BiCuS [P1], (001) surface | the study of adsorption in HSE06+D4 (starting from r²SCAN's structures) (remark: on one of two sides that nearly tie) | adsorption energy E_ads of COOH calculated using HSE06 with the D4 dispersion correction: 0.21 eV | ΔE_ad(COOH) − ΔE_ad(HCOO) from D4-corrected HSE06: 1.08 eV
Ni2GaAl [Fm-3m], (110) surface | the study of adsorption in HSE06+D4 (starting from r²SCAN's structures) | adsorption energy E_ads of COOH calculated using HSE06 with the D4 dispersion correction: -1.60 eV | adsorption energy E_ads of HCOO calculated using HSE06 with the D4 dispersion correction: -1.94 eV | ΔE_ad(COOH) − ΔE_ad(HCOO) from D4-corrected HSE06: 0.34 eV